formula, symmetry, case, functional, remark, result
Heusler AlPd2Sc, "Fm-3m, #225", -, LAK, not checked against measurements; the lattice has imaginary phonons at 295 K in one or more functionals, ρ₀λ figure of merit in the constant-mean-free-path approximation 9.59 ×10⁻¹⁶ Ω m²
4H-silicon carbide, -, "interstitial tin (Sn_i) diffusion, path: the lowest for long-range travel within one plane, charge 0", DFT (r2SCAN), depends on the cell's size; not checked against measurements, "migration barrier 2.79 eV; pressure derivative of the migration barrier, dE_m/dP 0.7 Å3; rate of change of the diffusion barrier with equibiaxial tensile strain in the (001) plane 353 meV/%; minimum strain derivative of the migration barrier over orientations, uniaxial stress along [100] (tensile strain positive) 91 meV/%; max. dE_m/dε over orientations (uniaxial stress ∥ [100], tensile ε > 0) 173 meV/%"
gas-phase reaction HfCl3(NMe2) → HfCl2(NMe2) + Cl, -, -, CCSD(T)//PBE0-D3(BJ), not checked against measurements, BDE_298 509.3 kJ mol⁻¹
Cr segregant at the O-terminated Cu(111)/α-Al2O3(0001) coincidence interface, -, "one solute atom per 0.72 nm², matched at 13:4 surface cells, rotated by 13.9°, Al2O3 strained by -4.2% and -4.2%", DFT (r2SCAN), "not checked against measurements; an idealized interface, with no sites tried inside the Al2O3; a lower, rearranged form isn't counted; the host has moments that may be an artifact", "E_seg,min (from a bulk Cu substitutional site, negative if bound) -3.57 eV"
the reaction Co(EtCp)2* → Co(cyclo[C(CHCH3)CHCHCHCH])(EtCp)* + H* on Co(0001), -, -, harmonic transition-state theory on rev-vdW-DF2, this method missed its lab check on barriers, log10 of the forward rate constant in s⁻¹ at 200 °C 7.4; log10 of the forward rate constant in s⁻¹ at 300 °C 8.5; log10 of the forward rate constant in s⁻¹ at 400 °C 9.2; base-10 logarithm of the per-site reverse rate constant in s⁻¹ at 300 °C and unit coverages 0.7; log10 of the fraction of gas-phase collisions with the surface that lead to reaction at 300 °C 0.0
amorphous SiO2 with 4.1 OH per nm², -, "band of the antisymmetric Si-O stretch of O bonded to two Si (one mode per cell) at the reacting site after the step O-H* + Si2Cl6 → O-Si(SiCl3)Cl2* + HCl (SiCl3 = trichlorosilyl), 1.5 nm² cell", r2SCAN+rVV10, "not checked against measurements; one small patch, and a learned potential made the glass; the product may have lower forms", IIR per cell (E ⊥ surface) 330 km/mol
α-AlF3, R-3c, Cl on F's site, DFT (r2SCAN), -, Cl–F nearest-neighbour bond length for charge +2 1.95 angstrom; magnitude of the Cl displacement from its lattice site for defect charge +2 1.21 angstrom; Cl–Al nearest-neighbour bond length for charge +1 2.36 angstrom; magnitude of the Cl displacement from its lattice site for defect charge +1 0.75 angstrom
•Ga≡N3 defect near the interface of SiO2 on polar-face Al0.25Ga0.75N, -, "0.6 Å into the Al0.25Ga0.75N from interface 1, the metal face, (0001), of Al0.25Ga0.75N against SiO2, total charge 0, reaction: Ga• + H2 → Ga-H + H", r2SCAN+rVV10, "one path at one site in one model; the H2 is bound to the site; the released atom ends up bonded, not free; not checked against measurements", "activation energy of the forward reaction 0.99 eV; Ea,rev 0.81 eV; energy of reaction (final minus initial state) 0.18 eV"